Computed values

| Compound | Space group | Case | Method | Remark | Result |
|---|---|---|---|---|---|
| silicon carbide | P6_3mc, #186 | interstitial H at the (4,1) stacking fault on the (0001) plane, 4H, Zhdanov sequence towards the Si face, q = +1 | r²SCAN (VASP) | not checked against measurements; uncertain by about 0.005 eV from the potential step across the fault | segregation energy (on the lowest site near the fault's middle, negative if bound, from the side of the polar fault on which the guest's energy is lower) 0.003 eV |
| dimerized Si(100) (2×1) fully covered by OH/H pairs, one per dimer, with the OH groups in line along one side of the row | - | S atom (in O2S; bonded to 2 O) of reacted SO2 (inserted into a surface Si-Si bond), coverage 0.85 × 10¹⁴ cm⁻² | PBEsol ΔSCF on r²SCAN+rVV10 geometries | its lab check passed, but had no case like this; the surface is metastable, as it has a lower form; other products may be lower; less sure, as electrons probably drifted into a level that the hole pulls down | core-level S 2p3/2 binding energy (from the vacuum level of the adsorbate-free surface, calibrated to one measured line) 169.22 eV |